{"compound": "monoclinic hafnium oxide", "space_group": "No. 14", "system": "point defect Hg_Hf, net spin 0 μB at charge +2 and 1 μB at charge +1", "method": "DD-r2SCAN", "remark": "the host also self-traps holes; such barriers missed their lab check, and real ones can be far lower", "classical capture barrier from the configuration-coordinate curves (hole capture at charge +1) [eV]": 0.01, "Marcus capture barrier (hole capture at charge +1) [eV]": 0.00}
{"compound": "TiO₂ (anatase, 8 f.u. cell, 1 Zr in place of Ti)", "system": "(101) film at 0% biaxial strain, space group P-42m, the ideal anatase cell's axes", "method": "r2SCAN+rVV10", "remark": "not checked against measurements", "lattice constant a [Å]": 3.801, "lattice constant b [Å]": 3.801, "lattice constant c [Å]": 9.701, "volume per formula unit [Å³]": 35.05}
{"compound": "gas-phase reaction SiMe3Cl → SiMe2Cl + Me", "method": "a collision-limit estimate on r2SCAN-D4//PBE0-D3(BJ)", "remark": "not checked against measurements", "log10 of an upper bound on the high-pressure rate constant in s⁻¹ (200 °C)": -20.5, "log10 of an upper bound on the high-pressure rate constant in s⁻¹ (300 °C)": -13.6, "log10 of an upper bound on the high-pressure rate constant in s⁻¹ (400 °C)": -8.8}
{"compound": "hydroxylated hexagonal La2O3(0001), with 10.0 OH per nm²", "system": "aniline adsorbed, 1.20 nm² cell", "method": "transition-state theory on optB88-vdW//r2SCAN+rVV10", "remark": "not checked against measurements; includes a rearrangement of the surface; the slab has a lower form; the surface has many forms, and lower ones may exist", "Arrhenius activation energy of molecular desorption (250 °C) [eV]": 1.01, "log10 of the rate constant of molecular desorption in s⁻¹ (150 °C)": 5.7, "log10 of the rate constant of molecular desorption in s⁻¹ (250 °C)": 8.0, "log10 of the rate constant of molecular desorption in s⁻¹ (350 °C)": 9.6, "log10 of the rate constant of molecular desorption in s⁻¹ (450 °C)": 10.7}